## GaMgBi2 (#123)
PBEsol results
remark: doubtful: the cell and its end members may not have kept one structure
enthalpy of mixing ΔH_mix from the Pm-3m end members GaBi3 and GaMg3: -57.02 meV/atom